First-principles data

Task: estimate the DFT-LDA result for Ca3ZnF8 (Pm-3m) (remark: doubtful: it includes the strain energy of another functional's geometry).
Answer: energy of mixing from CaF2 and ZnF2 in the Fm-3m structure 28.10 meV/atom